Formula & Space group & Functional & Formation enthalpy [eV/atom] \\
\hline
Na2NiPdF6 & Pc & r2SCAN+U & -2.31 \\